Calculated properties

monoclinic Ga3AlO6 (space group Cm); DFT (PBEsol) (remark: doubtful); density 5.333 g/cm³; β of the conventional cell 103.6 °
cubic HgCdS2 (space group F-43m); DFT (PBEsol); energy relative to the R3m order 0.013 meV/atom